Al(CH₃)₃I(ads) on Mo(321) was studied in rev-vdW-DF2 (remark: some starts fell apart, so it may be short-lived), where its shortest adsorbate-to-substrate C–Mo bond distance equals 2.59 Å, its shortest adsorbate-to-substrate I–Mo bond distance equals 2.85 Å, its longest Al-C bond length in the adsorbate equals 2.02 Å and its intra-adsorbate Al–I bond length equals 2.94 Å.